* α-cristobalite SiO2(101) with 4.9 single silanols per nm², etch step (*O)3Si(CF3) + HF(g) → (*O)2SiF(CF3) + *OH (HF breaking the Si-O back bond), 1.63 nm² cell: r2SCAN+rVV10 (remark: this method missed its lab check on barriers) activation barrier (from the adsorbed state) 1.41 eV, transition-state energy (relative to the separated reactants) 0.87 eV, reverse barrier 1.28 eV
* Hf-doped stepped Mo(321) (one dopant atom on the Mo site 0.7 Å below the surface): rev-vdW-DF2 (remark: this method missed its lab check on pure metals) substitution energy (Hf taken from solid Hf, Mo returned to solid Mo) -1.01 eV, segregation energy (from the like site 4.0 Å deep, negative if this site is favored) -0.55 eV
* otherwise clean Si(001)-(2×1) surface, reaction H* + Br* → HBr(g) (recombinative desorption) at the two atoms of one dimer (Si-H and Ge-Br), 2.36 nm² cell: rev-vdW-DF2//r2SCAN+rVV10 (remark: r2SCAN+rVV10 missed its lab check on barriers; a lower path may exist; no saddle was found) activation barrier 2.21 eV
* Si(111) with one F on each top Si atom, etch step F2(g) → F (on a further Si) + F (on its neighbour Si and a further Si), with the surface's Si-Si parted (the first reaction of F2 near the Si-Si back bond of (*Si)2SiF2; once the site has reacted with 1 F2), 1.15 nm² cell: r2SCAN+rVV10 (remark: an adsorbed atom starts beneath the surface) F-F distance at the transition state (a bond that the reaction breaks) 1.45 Å, lower bound on the transition state's imaginary frequency 74 cm-1
* a-InGaZnO4 (low density, 5.24 g/cc), In atom (bonded to 5 O at 2.01 to 2.30 Å), defect-free, quenched sample 6: r2SCAN (remark: such values missed their lab check, which had only other elements; a learned potential made the glass) quadrupole coupling C_Q of ¹¹⁵In -323 MHz, field-gradient asymmetry η 0.70
* pristine Ru(0001), reaction MoO2Cl2 → MoO2Cl* + Cl* at a full inhibitor layer of bis(dimethylamino)dimethylsilane (bound by SiMe2(NMe2)2 → SiC6H17N2* + ½ H2; 1.9 per nm²), 1.57 nm² cell, gas at 10 Pa: transition-state theory on rev-vdW-DF2//r2SCAN+rVV10 (remark: not checked against measurements; from a constrained structure, not a true saddle; the adsorbed precursor is ionized, so this holds only at about one per cell; the inhibitors move aside, over an unknown barrier; the top may be a constrained point on the way into the layer; with estimated vibrations) log10 of the net rate per site in s⁻¹, ignoring competing reactions (250 °C) 2.8, log10 of the net rate per site in s⁻¹, ignoring competing reactions (400 °C) 2.0, log10 of the net rate per site in s⁻¹, ignoring competing reactions (550 °C) 0.1
* bixbyite In2O3 (space group Ia-3), S on O's site, net spin 0 μB at charge +2 and 1 μB at charge +1: HSE06 + one-dimensional multiphonon theory (remark: one charge is never the lowest (negative U); the host also self-traps holes; the repulsion is overstated; such values missed their lab check badly, and real capture can be far faster) direct multiphonon capture cross-section at 300 K (hole capture at charge +1) 7.4e-22 cm², direct multiphonon capture cross-section at 150 K (hole capture at charge +1) 1.2e-23 cm², direct multiphonon capture cross-section at 450 K (hole capture at charge +1) 4.9e-21 cm², direct multiphonon capture coefficient at 300 K (hole capture at charge +1) 3.9e-15 cm³/s, activation energy of the capture cross-section near 300 K (hole capture at charge +1) 0.13 eV
* clean TiN(100), surface N atom (bonded to 5 Ti, and to Si of the adsorbate; level with the adsorbate-free surface's top heavy atom) beside intact adsorbed Si2H6, coverage 0.86 per nm²: r2SCAN on r2SCAN+rVV10 geometries Bader charge of N (ground state) -2.03 e, Bader charge of N (with the core hole, counting its charge) -1.64 e